formula; symmetry; functional; ⟨d⟩ from the Si site to its 6 NNs [Å]
monoclinic Sc6SiC; P2/m, No. 10; r2SCAN; 2.660